Formula  Space group  System  Functional  Remark  Result
InAsS3  C2/m  on the lattice of InSbS3  r2SCAN+D3(BJ)  without LO-TO splitting  maximum zone-center phonon frequency (no LO-TO splitting) 338 cm^-1
YTaB4  #191  -  SCAN  -  ΔH_f -0.7 eV/atom